When NH2 on Si-H- and NH-terminated β-Si3N4(0001) (6.0 and 6.0 per nm², respectively) (coverage 0.67 per nm², reacted: its N on 1 Si, H came loose from the slab, and in the surface 1 Si-H bond opened) is calculated with RPBE-D3//r2SCAN+rVV10 (remark: not checked against measurements; other products may be lower), the reactive chemisorption energy, gas-phase reference (negative = exothermic) is -0.78 eV.

We ran RPBE-D3//r2SCAN+rVV10 on Cl2 adsorbed on bare monoclinic HfO2(001) (coverage 0.95 per nm², reacted: split into Cl (on Hf) and Cl (on O), 1 Cl-Cl bond opened) (remark: not checked against measurements; the surface is metastable, as it has a lower form; other products may be lower) and found that its reactive chemisorption energy, gas-phase reference (negative = exothermic) is -1.67 eV.

We ran r2SCAN+rVV10 on AlEt3 adsorbed on bare bixbyite In2O3(111) (coverage 0.56 per nm², reacted: split into AlC4H10 (on O) and C2H5 (on O), 1 Al-C bond opened) (remark: not checked against measurements; electrons probably enter the slab's conduction band, so it's sensitive to the cell and method; counts from the monomer, though the vapour can be largely dimers; other products may be lower) and found that its reactive chemisorption energy, gas-phase reference (negative = exothermic) is -3.41 eV.

When Ti(NMe2)4 adsorbed on bare θ-TaN(0001), ending in Ta (coverage 1.12 per nm², reacted: split into TiC8H23N4 (on Ta) and H (on Ta), 2 C-H bonds opened and 1 Ti-H bond formed) is calculated with r2SCAN+rVV10 (remark: this method missed its lab check; the surface is metastable, as it has a lower form; other products may be lower), the reactive chemisorption energy, gas-phase reference (negative = exothermic) is -6.30 eV.

We ran r2SCAN+rVV10 on CoCp(CO)2 adsorbed on a free monolayer of MoS2, with one top S in 16 missing (coverage 0.72 per nm², reacted: split into CoC6H5O (unbound) and CO (on Mo), 1 Co-C bond opened and 1 Co-O bond formed) (remark: not checked against measurements; other products may be lower) and found that its reactive chemisorption energy, gas-phase reference (negative = exothermic) is -1.03 eV.

We ran RPBE-D3//r2SCAN+rVV10 on EtSH adsorbed on bare diamond(100), with symmetric dimers (2×1) (coverage 0.99 per nm², reacted: split into C2H5S (on C) and H (on C), 1 S-H bond opened) (remark: the same calculation in r2SCAN+rVV10 missed its lab check; other products may be lower) and found that its reactive chemisorption energy, gas-phase reference (negative = exothermic) is -3.46 eV.

When HBr adsorbed on hydroxylated monoclinic ZrO2(001), with 7.5 bridging OH per nm² (coverage 0.93 per nm², reacted: split into Br (on Zr) and H (on O), 1 Br-H bond opened) is calculated with r2SCAN+rVV10 (remark: not checked against measurements; other products may be lower), the reactive chemisorption energy, gas-phase reference (negative = exothermic) is -1.62 eV.

When Zr(NMe2)4 adsorbed on α-cristobalite SiO2(101) with 4.9 F per nm² (coverage 0.61 per nm², reacted: split into ZrC6H18N3F (with F from the surface, on O and Si) and C2H6N (on Si), 1 Zr-N bond opened) is calculated with rev-vdW-DF2//r2SCAN+rVV10 (remark: not checked against measurements; other products may be lower), the reactive chemisorption energy, gas-phase reference (negative = exothermic) is -0.97 eV.